| crystal | symmetry | system | functional | remark | result |
|---|---|---|---|---|---|
| Mn2Fe2Ni | I4mm, tetragonal | uniaxially strained by -0.5% along [001] | HSE06 hybrid DFT | - | computed bandgap energy 0.00 eV |
| K2SrMgBi2 | P-4m2, tetragonal | - | HSE06 hybrid DFT | - | computed bandgap energy 0.97 eV |
| LaInO3 | P63/mmc, hexagonal | uniaxially strained by -3% along [11-20] | r2SCAN meta-GGA | - | strain energy per atom 6.172 meV/atom; uniaxial stress (+ tensile, − compressive) -4.187 GPa |
| Cs2AgSbCl6 double perovskite | - | - | r2SCAN meta-GGA | - | lowest optical phonon frequency at Γ (imaginary shown as negative) 32.06 cm⁻¹ |
| Ba2Nb2O7 | C2/m, monoclinic | under 16 GPa | r2SCAN meta-GGA | - | lowest optical phonon frequency at Γ (imaginary shown as negative) -32.90 cm⁻¹ |
| In7Sn2 | P-31m | -0.8% biaxial strain in the (11-20) plane | PET-OMat-S (machine-learned potential) | - | lowest optical phonon frequency at Γ (imaginary shown as negative) 17.47 cm⁻¹ |
| BaNiZn | P63/mmc, hexagonal | - | DFT-LDA | - | near-Fermi-level density of states (DOS, window half-width ≈ 0.2 eV) 0.507 states/eV per atom |
| Li2ZnSnS4 | I-42m, tetragonal | - | DFT (PBEsol) | - | ΔEf -0.90 eV atom⁻¹ |
| InGa4P3Sb2 | R3m | +1.5% biaxial strain in the (0001) plane | DFT (PBEsol) | - | lowest optical phonon frequency at Γ (imaginary shown as negative) 36.61 cm⁻¹ |
| CaPbTe2 | R-3m, rhombohedral | - | PET-OMat-S (machine-learned potential) | - | lowest optical phonon frequency at Γ (imaginary shown as negative) 52.45 cm⁻¹; lattice thermal conductivity (κxx + κyy + κzz)/3 at room temperature 1.366 W/m-K; lattice thermal conductivity κ⊥ (normal to c) at room temperature 1.331 W/m-K; phonon thermal conductivity along the c-axis at room temperature 1.437 W/m-K; average lattice thermal conductivity of the isotopically pure crystal at room temperature 1.374 W/m-K |
| LiAg2NbSe2S2 | P2, monoclinic | - | DFT (PBEsol) | - | compression modulus 20 GPa |
| Zn2In3 | P-3m1 | - | HSE06 hybrid DFT | - | computed bandgap energy 0.00 eV |
| Ba4PoTe3 | Pm-3m, cubic | (001)-plane biaxial strain: +2.4% | DFT (PBEsol) | - | strain energy per atom 11.48 meV/atom; average in-plane normal stress (+ tensile, − compressive) 1.688 GPa |
| Re2CoGa | F-43m, cubic | - | OFR2 | - | magnetic moment per atom 0.45 μB/atom |
| AlGa4NPAs3 | Cm, monoclinic | - | HSE06 hybrid DFT | - | computed bandgap energy 0.85 eV |
| ordered In0.5Al1.5NAs | P3m1, trigonal | (11-20)-plane biaxial strain: -0.5% | DFT (PBEsol) | - | strain component in the direction normal to (11-20) 0.483 % |
| MgAl2Se4 | I-4, tetragonal | - | HSE06 hybrid DFT | - | mean atomic volume 25.6 Å^3/atom |
| V3Re5 | P4/mmm, tetragonal | - | BLYP | - | ΔEf -0.22 eV atom⁻¹ |
| RbBeP | P63/mmc, hexagonal | fixed KBeP cell | TPSS | - | computed bandgap energy 0.98 eV |
| thortveitite-type Y2Si2O7 | - | - | r2SCAN meta-GGA | - | static relative permittivity 8.7 |
| Ti2RuSi2 | Immm | - | DFT (PBEsol) | - | compression modulus 185 GPa |
| BaLaZn2Sn2 | P-3m1, trigonal | - | DFT-LDA | - | mean atomic volume 26.9 Å^3/atom |
| SrLa2Ga3 | P4/mmm, tetragonal | - | r2SCAN meta-GGA | without LO-TO splitting | maximum zone-center phonon frequency (no LO-TO splitting) 134 cm⁻¹ |
| monoclinic Ga2Se3 | - | (001)-plane biaxial strain: +1.6% | optB88-vdW | - | strain energy per atom 2.750 meV/atom; average in-plane normal stress (+ tensile, − compressive) 1.149 GPa |
| NiIr3Co4 | C222, orthorhombic | - | optPBE-vdW | - | mean atomic volume 12.4 Å^3/atom |
| Pb2Fe2OS2F2 | I4/mmm, tetragonal | - | r2SCAN meta-GGA | doubtful: the run may have ended in a false, metastable or unconverged electronic or spin state; without LO-TO splitting | maximum zone-center phonon frequency (no LO-TO splitting) 527 cm⁻¹ |
| AgAlO2 | P63/mmc | +0.75% biaxial strain in the (11-20) plane | CHGNet 0.3.0 (machine-learned potential) | - | strain energy per atom 1.014 meV/atom; average in-plane normal stress (+ tensile, − compressive) 1.922 GPa |
| Ti2ZnIn | P4/mmm, tetragonal | - | HSE06 hybrid DFT | - | elastic-constant Debye temperature TD 377.0 K |
| ordered Zr2Si0.5Sn0.5 | I422, tetragonal | - | DFT-LDA | doubtful: it includes the strain energy of another functional's geometry | ΔEf -0.61 eV atom⁻¹ |
| MnFe2Ru | I4/mmm, tetragonal | - | r2SCAN meta-GGA | - | compression modulus 316 GPa |
| ordered NaIn0.5Ga0.5H2 | Amm2, orthorhombic | uniaxially strained by +1.6% along [001] | GW (G0W0 from r²SCAN) | - | computed lowest direct band-gap energy E_dir 1.970 eV |
| MgPbSnSe3 | P3m1 | - | HSE06 hybrid DFT | - | computed lowest direct band-gap energy E_dir 0.625 eV |